Simulation summary

germanium disulfide (No. 152), -1.5% equibiaxial strain in (0001) / CHGNet 0.3.0 (machine-learned potential) / lowest optical phonon frequency at Γ (imaginary shown as negative) 59.81 1/cm